Computed values

[r²SCAN+rVV10] AgP15 (P-1, #2): K0 = 31 GPa
[r2SCAN] ZrNb2C2 (Immm): K0 = 204 GPa
[r²SCAN+rVV10] Sr2GaSnN (P21/m): K0 = 49 GPa
[r2SCAN] Zr2B (R3m, #160): K0 = 123 GPa
[r2SCAN] ordered Ba0.5Ca0.5IrN (P-4m2, #115): K0 = 121 GPa
[r²SCAN+rVV10] C8H10BaN2O7 (C2/c): K0 = 33 GPa
[r2SCAN] Cs2Cu(SeO4)2·4H2O (P21/c): K0 = 22 GPa
[r2SCAN] Ti6RhTe2 (P-62m, #189): K0 = 132 GPa
[r2SCAN] Sc4As2PSe (P2/m, #10): K0 = 94 GPa
[r2SCAN] LaAuOTe (Cmme, #67): K0 = 71 GPa
[r²SCAN+rVV10] RbTlAu2Se2 (Amm2, #38): K0 = 19 GPa
[r²SCAN+U] graftonite-type Mn3(PO4)2 (P21/c, #14): K0 = 83 GPa
[r2SCAN] WNi4Ru (Cmmm): K0 = 261 GPa
[r2SCAN] SrCaAu2As2 (P-3m1): K0 = 66 GPa
[r2SCAN] Ta2Pd9Ga (P4/mmm, #123): K0 = 204 GPa
[r²SCAN+U] NaMnGe2O6 (C2/c): K0 = 93 GPa
[r2SCAN] ZrNi2Zn (Fm-3m, #225): K0 = 160 GPa
[r2SCAN] ordered Hf0.5Zr0.5O2 (P21, #4): K0 = 214 GPa
[r2SCAN] Y2Co5B4 (Fmmm, #69): K0 = 192 GPa
[r2SCAN] MgRhB (P6222, #180): K0 = 172 GPa
[r2SCAN] La2ZnPtO6 (P21/c, #14): K0 = 165 GPa
[r²SCAN+U] PbCo(SeO3)2 (Pna21): K0 = 60 GPa
[r2SCAN] ScIrAl (Pnma, #62): K0 = 146 GPa
[r²SCAN+rVV10] ZnInGaTe4 (I-4, #82): K0 = 35 GPa